[DFT-r2SCAN] Er2Ni2Al in Immm (remark: 4f moments left out): net spin moment = 0.00 μ_B/atom
[DFT-r2SCAN] SrTa4O11 in P6322: net spin moment = 0.00 μ_B/atom
[DFT-r2SCAN] BaPtSn in Pnma: net spin moment = 0.00 μ_B/atom
[DFT-r2SCAN] SnTe3 in P21/m: net spin moment = 0.00 μ_B/atom
[DFT-HSE06] ilmenite FeTiO3: net spin moment = 0.00 μ_B/atom
[DFT-r2SCAN] AgCuZnSnTe4 in I-4: net spin moment = 0.00 μ_B/atom
[r²SCAN+rVV10] CsSn4S8 in R-3m: net spin moment = 0.00 μ_B/atom
[DFT-r2SCAN] Gd4PdO7 in P-1 (remark: the magnetic order is undecided): net spin moment = 0.58 μ_B/atom
[r²SCAN+rVV10] Ag4Cd in I4/m: net spin moment = 0.00 μ_B/atom
[optB86b-vdW] zincblende CdS in F-43m: net spin moment = 0.00 μ_B/atom
[HSE06+D3] zincblende CuBr: net spin moment = 0.00 μ_B/atom
[r²SCAN+rVV10] BaMgTe2 in Pnma: net spin moment = 0.00 μ_B/atom
[DFT-HSE06] SrZrGe2O7 in C2: net spin moment = 0.00 μ_B/atom
[r²SCAN+rVV10] ThMo2Ge2C in P4/mbm: net spin moment = 0.00 μ_B/atom
[DFT-r2SCAN] Zr4TaGe4 in P41: net spin moment = 0.00 μ_B/atom
[DFT-r2SCAN] Ba2Mn2As2O in C2/m: net spin moment = 0.00 μ_B/atom
[DFT-r2SCAN] KPtSn3 in I4mm: net spin moment = 0.00 μ_B/atom
[DFT-r2SCAN] PmTiSbO6 in P312 (remark: 4f moments left out): net spin moment = 0.00 μ_B/atom
[r²SCANh] ordered HfSn0.875Ge0.125O4 in Fmmm: net spin moment = 0.00 μ_B/atom
[DFT-HSE06] SrFeIrO6 in P312 (remark: the magnetic order is undecided): net spin moment = 0.00 μ_B/atom
[DFT-r2SCAN] Li3DyPd8Sn4 in Pm-3m (remark: 4f moments left out): net spin moment = 0.00 μ_B/atom
[r²SCAN+rVV10] BaTeS3 in Pnma: net spin moment = 0.00 μ_B/atom
[DFT-r2SCAN] La3Os2O10 in C2/m: net spin moment = 0.00 μ_B/atom
[r²SCAN+rVV10] MgCdZn2S4 in Pc: net spin moment = 0.00 μ_B/atom
[DFT-r2SCAN] RhBe16Sn7Ge8As32 in P-4 (remark: the magnetic order is undecided): net spin moment = 0.01 μ_B/atom
[DFT-r2SCAN] Sr2CeO4 in Pbam: net spin moment = 0.00 μ_B/atom
[DFT-HSE06] Tl3SbS3 in R3m: net spin moment = 0.00 μ_B/atom
[DFT-r2SCAN] SmScO3 in Ibca (remark: 4f moments left out): net spin moment = 0.00 μ_B/atom
[DFT-r2SCAN] CaYNi in Cmcm: net spin moment = 0.00 μ_B/atom
[DFT-r2SCAN] LaNi3In6 in Pmmn: net spin moment = 0.00 μ_B/atom
[DFT-r2SCAN] BaHg in Pm-3m: net spin moment = 0.00 μ_B/atom
[DFT-r2SCAN] CaYZn10 in Pmmm: net spin moment = 0.00 μ_B/atom